Q: What does v2-sregTM give for AlCo3 (space group Pm-3m, #221)?
A: The DOS near EF (about ±0.2 eV) is 0.719 states/eV per atom, the ⟨vF⟩ is 2.734 10⁵ m/s, the spin polarization P close to the Fermi level is -73.92 % and the max. atomic spin moment ms is 1.402 μB.

Q: What does PBEsol give for Sc2Ag (space group I4/mmm, #139)?
A: The DOS near EF (about ±0.2 eV) is 1.916 states/eV per atom and the ⟨vF⟩ is 1.962 10⁵ m/s.

Task: estimate the r2SCAN result for MnFe3PtNi3 (space group Imm2) (+1% biaxial strain in the (001) plane).
Answer: DOS near EF (about ±0.2 eV) 0.601 states/eV per atom, spin polarization P close to the Fermi level -53.23 %, max. atomic spin moment ms 3.722 μB, total energy per atom referenced to zero strain 1.625 meV/atom and mean in-plane normal stress in the tension-positive convention 1.902 GPa

Q: What does WC give for CoCuIn (space group I4mm, #107)?
A: The DOS near EF (about ±0.2 eV) is 0.732 states/eV per atom, the ⟨vF⟩ is 2.710 10⁵ m/s, the G_Hill is 47.57 GPa, the Hill-averaged Young's modulus is 129.4 GPa, the C11 is 178.8 GPa and the C12 is 147.2 GPa.

Q: What does mBEEF give for Ca2N2Br (space group C2/c, #15) (on the lattice of Ca2N2I)?
A: The DOS near EF (about ±0.2 eV) is 0.350 states/eV per atom.

Task: estimate the PBEsol result for Al4N2PAs (space group R3m, #160) (+2.4% biaxial strain in the (11-20) plane).
Answer: DOS near EF (about ±0.2 eV) 0.153 states/eV per atom, total energy per atom referenced to zero strain 11.36 meV/atom and mean in-plane normal stress in the tension-positive convention 4.810 GPa

Task: estimate the r²SCAN-L result for SrNiPdSi (space group R3m, #160).
Answer: DOS near EF (about ±0.2 eV) 0.556 states/eV per atom and ⟨vF⟩ 5.771 10⁵ m/s

Task: estimate the PBEsol result for Cs2Cd2PBi (space group P4mm, #99) (on the lattice of Cs2Cd2AsBi).
Answer: DOS near EF (about ±0.2 eV) 0.079 states/eV per atom

Q: What does LDA (VWN) give for Zr2Ta2NbRu (space group C2/m, #12)?
A: The DOS near EF (about ±0.2 eV) is 0.823 states/eV per atom.

Task: estimate the LDA result for Zr3Pd4In2 (space group P-3m1, #164).
Answer: DOS near EF (about ±0.2 eV) 0.554 states/eV per atom

Task: estimate the WC result for AuGe4P2 (space group C2/m, #12).
Answer: DOS near EF (about ±0.2 eV) 0.289 states/eV per atom

Task: estimate the r²SCAN+rVV10 result for MnNiSeS (space group Pmm2, #25) (-1% uniaxial strain along [010]).
Answer: DOS near EF (about ±0.2 eV) 0.467 states/eV per atom, ⟨vF⟩ 3.479 10⁵ m/s, total energy per atom referenced to zero strain 0.784 meV/atom and uniaxial stress (tension positive) -1.418 GPa

Task: estimate the LDA result for Au2CuIn (space group P4/mmm, #123) (on the lattice of Ni2CuIn).
Answer: DOS near EF (about ±0.2 eV) 0.245 states/eV per atom

Q: What does r2SCAN give for CoNiCu3 (space group Imm2) (at 5 GPa)?
A: The DOS near EF (about ±0.2 eV) is 0.512 states/eV per atom, the spin polarization P close to the Fermi level is -36.01 % and the max. atomic spin moment ms is 1.980 μB.

Task: estimate the r2SCAN result for PtCoGeSi (space group Pm, #6) (on the lattice of PtPdGeSi).
Answer: DOS near EF (about ±0.2 eV) 0.304 states/eV per atom

Task: estimate the r²SCAN+D3(BJ) result for 3R-TaS2 (space group R3m) (-0.5% biaxial strain in the (0001) plane).
Answer: DOS near EF (about ±0.2 eV) 0.735 states/eV per atom, ⟨vF⟩ 2.739 10⁵ m/s, total energy per atom referenced to zero strain 0.895 meV/atom and mean in-plane normal stress in the tension-positive convention -1.427 GPa